According to r2SCAN+rVV10, ordered BiGaSe₁.₅Te₁.₅ in R3m, rhombohedral (lattice fixed to that of Bi₂Sb₂Se₃Te₃) has a calculated electronic band gap of 0.24 eV.